Simulation summary

Formula, Symmetry, Theory, Remark, Mixing enthalpy with respect to Pna21 MgP2 and Pna21 MgAs2 [meV per atom]
ordered MgAs0.75P1.25, #1, vdW-DF-cx, doubtful: it includes the strain energy of another functional's geometry, 22.75